DFT results

| compound | method | remark | ΔE_ex (exchange with a surface atom) [eV] |
|---|---|---|---|
| single Mo adatom on Ru(0001) with Ag in a quarter of its top layer | GGA-PBEsol | the added element's arrangement is assumed | -1.412 |
| single Mo adatom on Ta(110) with Al in a quarter of its top layer | r2SCAN+rVV10 | the added element's arrangement is assumed | -1.013 |
| single Cu adatom on W(110) with Zn in a quarter of its top layer | r2SCAN+rVV10 | the added element's arrangement is assumed | -0.175 |
| single Al atom adsorbed on Au(111) | r2SCAN+rVV10 | - | -0.498 |
| single adatom of Mo on the Cu(100) substrate capped with one pseudomorphic Zn layer | r2SCAN+rVV10 | the adatom is metastable, as it's lower once it enters or rearranges the surface; the adatom is partly embedded, or the surface buckles under it; probably depends on the cell's size; the added element's arrangement is assumed | -1.327 |
| a single Al adatom on Al(111) with Ge in a quarter of its top layer | r2SCAN+rVV10 | the added element's arrangement is assumed | -1.005 |
| a single W adatom on Mo(110) with In in a quarter of its top layer | r2SCAN+rVV10 | the added element's arrangement is assumed | -1.741 |
| single Si atom adsorbed on Ti(0001) | GGA-PBEsol | the program warned about an electronic state | -0.822 |